DFT results

Q: What does r²SCAN give for U2Os4Ir2B [I4/mmm]?
A: The energy of formation is -0.41 eV/atom.

Q: What does r2SCAN+U give for RaMnO3 [P63/mmc]?
A: The volume is 14.5 Å³/atom.

Task: estimate the r²SCAN result for Li2Fe3Ni9AlP6 [P-6].
Answer: density 6.17 g/cm³, cohesive energy 4.51 eV/atom and states at Fermi level 0.489 per eV per atom

Task: estimate the r2SCAN+rVV10 result for lizardite-1T (Mg3Si2O5(OH)4).
Answer: bulk modulus 79 GPa

Task: estimate the GGA-PBE result for Fe3Sb2S4 [P21/c].
Answer: net moment 0.00 μB/atom

Q: What does r²SCAN give for YFe2Be2 [I4/mmm]?
A: The energy of formation is -0.01 eV/atom.

Task: estimate the r2SCAN+rVV10 result for Cs3Y7Se12 [Pnnm].
Answer: energy of formation -2.13 eV/atom

Task: estimate the r²SCAN result for Mg16TiAl12 [I-43m].
Answer: density 2.26 g/cm³, energy above competing phases 47 meV/atom, cohesive energy 2.62 eV/atom and states at Fermi level 0.49 per eV per atom